First-principles data

Q: What does DFT-r2SCAN give for MgZr3Rh4 in R-3m?
A: The maximum ρλ over the transport axes is 11.3 ×10⁻¹⁶ Ω m².

Task: estimate the r2SCAN+rVV10 result for K2SrNpTe4 in P2/m.
Answer: cell volume per atom 37 Å³/atom